{"formula": "Si", "sg": "Fd-3m, No. 227", "case": "(111) cleavage through a layer of substitutional Sb on Si sites, 1.95 Sb atoms/nm² (1 per 4 primitive surface cells), charge-neutral supercell, cleaved between atomic layers 2.36 Å apart", "xc": "HSE06 on r2SCAN geometries", "remark": "not checked against measurements; may depend on the slab's thickness; less certain, as the guest may lift the face's reconstruction", "relaxed ΔW_sep per Sb atom (bulk-to-surface E_seg, negative if embrittling) [eV]": -2.00, "relative change in relaxed cleavage energy compared with the pristine crystal [%]": -20.4, "Griffith work of fracture after relaxation (both fracture surfaces together) [J/m2]": 2.43}